DFT results

Crystal, Symmetry, System, Functional, Remark, E_surf [J m⁻²]
orthorhombic LuZn2, Imma, "(110)-oriented surface, thickness t = 9.1 Å", r²SCAN+SOC, doubtful: it includes the strain energy of another functional's geometry, 1.58
monoclinic InAl3P4, Cm, "(010)-oriented surface, thickness t = 3.9 Å", HSE06 hybrid DFT, -, 0.67